Simulation summary

* half-Heusler TiPdGe: HSE06 hybrid DFT computed least direct gap 2.04 eV
* Cs3PdH4F [P4/mmm]: the Bethe-Salpeter equation (on r²SCAN's bands) binding energy of the lowest singlet exciton by the Bethe-Salpeter equation 0.713 eV, height of the first bright exciton above the lowest singlet 0.000 meV, total oscillator strength of the first bright exciton 1.10 per nm³, best-polarised oscillator strength of the first bright exciton 3.3 per nm³, height of the lowest singlet exciton above the lowest triplet 664.1 meV
* SnO [P213]: r²SCAN with independent particles and optB86b-vdW's gap electronic permittivity by independent particles 7.76, spread of the onset of absorption between polarisations 0.00 eV
* skutterudite nickel triphosphide: r²SCAN, quasi-harmonic to first order mean linear thermal expansion at 300 K by r2SCAN 8.2 10⁻⁶/K, mean linear thermal expansion from 300 to 1000 K by r2SCAN 9.5 10⁻⁶/K, mean Grüneisen parameter at 300 K by r2SCAN 1.26, thermal pressure coefficient at 300 K by r2SCAN 3.02 MPa/K
* Li2PdSi [F-43m]: anisotropic Eliashberg theory in PBEsol superconducting temperature by anisotropic Eliashberg theory 0.6 K
* Mg3Pd4Sb4 [P-43m], wavelength: 633, thickness: 10: DFT (PBEsol) yellowness b* 25, chroma C* 44, share of sunlight that a flat surface absorbs 30 %, transmittance of daylight through a film 10 nm thick 77 %, width of the hyperbolic range of photon energy 0.00 eV, contrast of the reflectance between polarisations at 633 nm 0 points
* Sr4Bi3Te (strontium bismuth telluride) [Pm-3m]: r2SCAN meta-GGA width of the clear window above the lowest plasmon 0.00 eV, width of the hyperbolic range of photon energy 0.00 eV, chroma C* 16, lightness L* 39, redness a* 4, yellowness b* -15
* aragonite-type lanthanum borate: r2SCAN meta-GGA density 5.30 g/cm³, energy above competing phases -69 meV/atom, cohesive energy 7.07 eV/atom; vs expt.: LaBO3 (high-temperature monoclinic, P21/m): density = 5.06 g/cm³ (directly measured density)